Computed values

Crystal	Symmetry	Case	Method	Frequency below which heat is carried (50%) [cm-1]	Frequency below which heat is carried (90%) [cm-1]
MgCdSeS	R3m	at 300 K	r2SCAN+rVV10	51	143
monoclinic MoO6Sm2	-	at 300 K	DFT (r2SCAN)	52	166
AlSiTe3	P-31m, no. 162	at 300 K	r2SCAN+rVV10	45	79
CaO4Sc2	Fd-3m, no. 227	at 600 K	DFT (r2SCAN)	87	244
CoGa2Se4	I-4	at 300 K	DFT (r2SCAN)	41	82
BaMn2AsP	I4mm	at 300 K	DFT (r2SCAN)	60	151
B2Nb3	P4/mbm, no. 127	at 600 K	DFT (r2SCAN)	168	210
CaHfN2	R-3m, no. 166	at 600 K	DFT (r2SCAN)	111	300
sigma-Ta2Al	P42/mnm	at 600 K	DFT (r2SCAN)	72	125
BaLaN7Si4	P6_3mc, no. 186	at 300 K	DFT (r2SCAN)	62	328
P2S6U	P4_2/m, no. 84	at 300 K	r2SCAN+rVV10	30	61
Sc2Te3	Immm	at 300 K	r2SCAN+rVV10	46	114
AsO6SrTa	P312, no. 149	at 300 K	DFT (r2SCAN)	59	141
Sc(TeO3)F	Pnna	at 600 K	DFT (r2SCAN)	67	363
Nb2O3	R-3, no. 148	at 300 K	DFT (r2SCAN)	62	130
OPrSbZn	P4/nmm, no. 129	at 300 K	DFT (r2SCAN)	52	343